Computed values

r2SCAN+rVV10 gives Ca2HgSn in Fm-3m a formation energy of -0.75 eV per atom.

r2SCAN+U gives orthorhombic TaTiFeO6 in #43 a volume of 12.1 Å³ per atom.

r2SCAN predicts that a hexagonal SrO(11-216) slab in #194 (remark: on (1 1 −2 16), C next to Sr, H to O) has an energy of CH4's fragments side by side in r2SCAN of -0.12 eV.

r2SCAN predicts that the (111) surface of Mn3Co in P4/mmm has a work function of 4.67 eV.

r2SCAN gives a tetragonal V5Si3(100) slab in #140 a work function of 3.56 eV.

r2SCAN predicts that orthorhombic AlYCaO4 in #62 has a volume of 13.7 Å³ per atom.

r2SCAN+rVV10 predicts that KTi5O4 in P63mc has a density of 4.73 g/cm³, an energy above competing phases of 80 meV/atom, a cohesive energy of 5.94 eV/atom and a states at Fermi level of 0.22 per eV per atom.

HSEsol gives monoclinic FeMg11GdSi11O36 in #6 (remark: the magnetic order is undecided) a net magnetic moment of 0.03 μB per atom.

HSE06 gives hexagonal Na3As in #176 a formation energy of -0.42 eV per atom. In experiments on Na3As (P63/mmc), the formation enthalpy is -205 kJ/mol (single crystal, 298.15 K).

r2SCAN+rVV10 predicts that rhombohedral Sn3Pb7Au3Pt7Zr4Sc3Th3 in #160 has a calculated band gap of 0.26 eV.

DD-r2SCANH gives orthorhombic B3ON2F in #62 a calculated band gap of 8.31 eV.

HSE06+D3 predicts that defect-spinel Al2S3 has a formation energy of -1.26 eV per atom. In experiments on Al2S3 (P61), the formation enthalpy is -724 kJ/mol, or -1.501 eV/atom (single crystal, 298 K).